DFT results

According to r2SCAN meta-GGA, Cd2Zn2Se3Te [Pm, #6] (+4.5% [001]/[010] shear strain) has an energy relative to the unstrained structure of 3.249 meV/atom and a τ of 0.850 GPa.
At the HSE06 hybrid DFT level, Mg3N2 [P63/mmc] (-0.75% biaxial strain in the (0001) plane) shows a (0001) out-of-plane strain of 0.344 %.